Computed values

Within MACE-MPA-0+D3(BJ) (machine-learned potential), InGa2AlO6 (space group R3) (biaxially strained by -1.5% in the (0001) plane) is found to have an energy relative to the unstrained cell of 6.201 meV/atom and a mean in-plane stress, positive in tension of -6.658 GPa.